Computed values

| formula | space group | theory | result |
|---|---|---|---|
| In2GeF6 | P-3m1, #164 | r²SCAN | mean Bader charge (In) 0.97 e; mean Bader charge (Ge) 2.78 e; mean Bader charge (F) -0.79 e |
| ordered In0.5Ga0.5MoO4 | P-3m1, #164 | r²SCAN+U | mean Bader charge (In) 0.94 e; mean Bader charge (Ga) 2.13 e; mean Bader charge (Mo) 2.78 e; mean Bader charge (O) -1.08 e |
| MgPd3 | I4/mmm, #139 | r²SCAN | mean Bader charge (Mg) 1.61 e; mean Bader charge (Pd) -0.54 e |
| C18H14N2O | C2/c, #15 | r²SCAN+rVV10 | mean Bader charge (C) 0.15 e; mean Bader charge (H) 0.07 e; mean Bader charge (O) -1.14 e; mean Bader charge (N) -1.27 e |